Calculated properties

PBEsol gives NbO3Sr (Pm-3m, #221) (in the SrFeO3 lattice) (remark: doubtful) an electronic density of states near the Fermi level (within about 0.2 eV) of 0.187 states/eV per atom.